Calculated properties

[r2SCAN+rVV10] trigonal InGaSe₂ in P3̄m1, trigonal, ultrathin sheet, 1 layer thick (remark: doubtful): conduction band minimum below the vacuum level = 4.31 eV
[DFT (PBE)] (001) tetragonal LiAlO₂ surface in P4₁2₁2, tetragonal, slab thickness = 6.3 Å: conduction band minimum below the vacuum level = 2.45 eV
[DFT (PBE)] CsRbPt3S4 in Fmm2, (110) surface, 5.5 Å film: conduction band minimum below the vacuum level = 3.07 eV
[DFT (PBEsol)] (100) monoclinic ScYO₃ surface in C2/m, monoclinic, slab thickness = 17.5 Å: conduction band minimum below the vacuum level = 2.24 eV
[PBEsol+D3(BJ)] (100) monoclinic NaAgO₂ surface in C2/m, monoclinic, slab thickness = 8.4 Å: conduction band minimum below the vacuum level = 4.88 eV
[DFT (PBE)] (100) rutile HfO₂ surface, slab thickness = 7.3 Å: conduction band minimum below the vacuum level = 3.75 eV [experiment: HfO2 (phase not stated): electron affinity = 2.7 eV]
[DFT (PBEsol)] GaAl4PSb4 in R3m, (11-20) surface, 4.3 Å film: conduction band minimum below the vacuum level = 3.78 eV
[PBE+D3] Ba2Ag2PBi in P-6m2, (11-20) surface, 9.4 Å film: conduction band minimum below the vacuum level = 2.95 eV
[optB88-vdW] (010) beta-Ga₂Se₃ surface in Cc, monoclinic, slab thickness = 5.8 Å: conduction band minimum below the vacuum level = 4.24 eV
[DFT-LDA] In2SeS in P3m1, sheet, 4 layers (remark: doubtful): conduction band minimum below the vacuum level = 5.54 eV
[DFT (PBEsol)] (100) alpha-CsHF₂ surface in I4/mcm, tetragonal, slab thickness = 15.3 Å: conduction band minimum below the vacuum level = 1.09 eV
[DFT (PBEsol)] hexagonal BN in P6̄m2, hexagonal, ultrathin sheet, 4-layer (remark: doubtful): conduction band minimum below the vacuum level = 1.69 eV [experiment: BN (cubic, F-43m): electron affinity = -0.3 eV]